First-principles data

* zinc-blende GaAs [F-43m], interstitial Ir, charge +2, spin 1/2, about Cs symmetry, nucleus: Ga with 4 As at 2.44 to 2.47 Å, 4.1 Å from the atom with the most spin, mean of 2 alike: DD-PBE0 on HSE06 geometries (remark: the isotropic part lacks core polarization) A_iso(⁶⁹Ga) 88.1 MHz, b(⁶⁹Ga) (axial hf term, A∥ = a + 2b) 7.07 MHz
* wurtzite GaN, Li-Fe pair (Li_Ga–Fe_Ga), charge +1, spin 3, about Cs symmetry, nucleus: Ga with 4 N at 1.93 to 1.96 Å, 3.2 Å from the atom with the most spin, mean of 2 alike, the higher in isotropic coupling's size of 2 such: PBEsol on HSE06 geometries (remark: may be spin-contaminated; not a gapped ground state in this method; the isotropic part lacks core polarization) A_iso(⁶⁹Ga) 13.1 MHz, b(⁶⁹Ga) (axial hf term, A∥ = a + 2b) 1.98 MHz
* zinc-blende GaP [No. 216], Ga-on-P antisite (Ga_P), charge -1, spin 1/2, about Cs symmetry, nucleus: Ga with 1 Ga at 2.36 Å and 3 P at 2.36 to 2.40 Å, 2.36 Å from the atom with the most spin, mean of 2 alike: hybrid DFT (HSE06) (remark: the isotropic part lacks core polarization) A_iso(⁶⁹Ga) 68.4 MHz, b(⁶⁹Ga) (axial hf term, A∥ = a + 2b) 10.5 MHz
* monoclinic Ga2O3, Li-Ca pair (Li_Ga–Ca_Ga), charge -2, spin 1/2, on the Ga site with 4 O at a mean 1.84 Å and the Ga site with 6 O at a mean 2.00 Å, about C1 symmetry, nucleus: Ga with 6 O at 1.93 to 2.03 Å, 1.93 Å from the atom with the most spin: PBEsol on HSE06 geometries (remark: the isotropic part lacks core polarization) A_iso(⁶⁹Ga) -85.1 MHz, b(⁶⁹Ga) (axial hf term, A∥ = a + 2b) -0.73 MHz
* monoclinic ZrO2 [P21/c], Ga on Zr's site next to N on O's site, charge +3, spin 1/2, on the O site with 3 Zr at a mean 2.09 Å, about C1 symmetry, nucleus: Ga with 4 O at 1.86 to 1.97 Å and 1 N at 1.94 Å, part of the defect, 1.94 Å from the atom with the most spin: DD-PBE0 on HSE06 geometries (remark: the isotropic part lacks core polarization) A_iso(⁶⁹Ga) 103 MHz, b(⁶⁹Ga) (axial hf term, A∥ = a + 2b) 11.5 MHz